Calculated properties

## Na2In3Br2Cl3 (space group Cm)
BLYP results
energy relative to the composition-weighted average of Na2In3Br5 and Na2In3Cl5 in their C2/m forms: 3.240 meV atom⁻¹